Task: estimate the rev-vdW-DF2 result for Mg in place of one Co atom in the top plane of the Co/Si-terminated CoSi2(110) surface (Mg relaxes off the site).
Answer: height of Mg above the clean surface's top atoms 0.96 Å, displacement of Mg from the lattice site 0.96 Å, distance from Mg to the nearest Si 2.72 Å, Bader charge of Mg 1.34 e and largest displacement of a host atom 0.30 Å

Q: What does rev-vdW-DF2 give for Mg substituting for one Mo atom at a depth of 5.2 Å in Mo(111)?
A: The height of Mg above the clean surface's top atoms is -5.12 Å, the displacement of Mg from the lattice site is 0.08 Å, the distance from Mg to the nearest Mo is 2.72 Å, the Bader charge of Mg is 1.47 e and the largest displacement of a host atom is 0.07 Å.